Calculated properties

intermetallic MgScPdNi in F-43m, neutral Sc(Mg), 32-atom supercell, elemental reference states
functional: PBEsol
formation energy: -0.46 eV

A15 trimolybdenum silicide, Cu(Mo), 1-in-24 replacement
functional: r²SCAN
DOS within ~0.4 eV of E_F: 0.486 states/eV per atom

intermetallic RhPt2Sn4 in R-3m, (10-11) surface plane, 7.2 Å thick film
functional: PBEsol
surface energy: 0.95 J/m2

Sb2S3 (diantimony trisulfide) in P-1, 2D slab, 2-layer stack
functional: MVS
EA: 3.25 eV

Pd4Ni5 in I4/mmm, (110) surface, 11.0 Å film
functional: PBEsol
work function φ: 5.10 eV

La3IrAu in Cmcm
functional: PBEsol
remark: without LO-TO splitting
highest Γ-point phonon frequency: 149 cm⁻¹

Sc6Mn3Al2GaC3 in C2/m
functional: r²SCAN
crystallographic density D_x: 4.321 g/cm^3
⟨d_NN⟩: 2.228 Å
a-axis length: 9.787 Å
unit-cell parameter b: 6.418 Å
c: 7.411 Å
angle β between the conventional lattice vectors a and c: 101.1 °

La4Se3S in Pm-3m
functional: LDA
remark: doubtful: it includes the strain energy of another functional's geometry
mixing enthalpy with respect to Fm-3m LaS and Fm-3m LaSe: 14.52 meV atom⁻¹